Computed values

HfCuSiAs [P4/nmm] / r2SCAN+SOC / calculated band gap 0.00 eV
TiNb2Mo3 [P4/mmm] / PET-MAD-S 1.6 (machine-learned potential) / V/N 16.6 A^3/atom
CsInF3 [R-3], Cl dopant on a F site (Cl_F), substitution level 1/18 / GGA-PBEsol / lattice parameter a 6.664 Å / c lattice constant 16.29 Å / mean separation between the doped site and its nearest neighbour (NN) 2.500 Å / atomic volume change ΔΩ/Ω0 3.276 %
B8P2As2Bi3Sb [Pm] / PET-OMAD-S (machine-learned potential) / polycrystalline transverse sound velocity 3.153 km s⁻¹ / θD^el 414.3 K